DFT results

At the v2-sregTM level, Heusler-type Mn3Si (uniaxial strain ∥ [111]: -0.5%) shows a density of states within about 0.2 eV of the Fermi level of 0.561 states/eV per atom, a mean Fermi velocity of 2.432 10⁵ m/s, a spin polarisation near the Fermi level of -58.11 % and a largest spin moment on one atom of 1.469 μB. Experiment gives unstrained Mn3Si (D0_3, Fm-3m) an ordered moment of 1.72 μB (for Mn, 4.2 K, C site).

At the DFT-PBEsol level, Sn3O (P4/mmm) (remark: doubtful) shows a density of states within about 0.2 eV of the Fermi level of 0.385 states/eV per atom and a mean Fermi velocity of 8.605 10⁵ m/s.